P4/nmm BaHfN2 (001) with a P63/mmc Ti (10-10) overlayer; r2SCAN+rVV10 (remark: this method failed a lab check: work of separation); W_sep 1.86 J/m²
P21/c TaON (100) with a P-421m BaSe3 (001) overlayer; r2SCAN+rVV10; W_sep 0.825 J/m²; minimum distance across the interface d_min 2.72 Å; interface dipole barrier -0.357 eV
P4/nmm PrSF (001) on a Fd-3m Si (110) substrate, lattice match 4; r2SCAN+rVV10 with HSE06 band edges (remark: 4f levels left out); valence band step from Si to PrSF -1.68 eV; conduction band step from Si to PrSF -0.717 eV
Pnma GeSe (001) with a F-43m GaSb (110) overlayer; r2SCAN+rVV10; W_sep 0.384 J/m²; minimum distance across the interface d_min 2.49 Å; interface dipole barrier -0.0790 eV
C2/c Bi2Se3O10 (11-1) with an Im-3m Ta (110) overlayer; r2SCAN+rVV10; minimum distance across the interface d_min 2.01 Å; interface dipole barrier 0.0146 eV
P-3m1 ThCu2P2 (0001) with a Fm-3m Al (110) overlayer; r2SCAN+rVV10; minimum distance across the interface d_min 2.42 Å; interface dipole barrier -0.115 eV
Fm-3m Ir2P (100)/I4/mmm Ba3In2O6 (001) stack; r2SCAN+rVV10 with HSE06 band edges (remark: this method failed a lab check: a barrier's change between two metals on one substrate); Schottky barrier Φn 0.129 eV; Schottky barrier Φp 1.99 eV
R-3m NaLuS2 (0001) with a Cmcm InVO4 (010) overlayer; r2SCAN+rVV10; W_sep 0.462 J/m²; minimum distance across the interface d_min 2.33 Å; interface dipole barrier 3.29 eV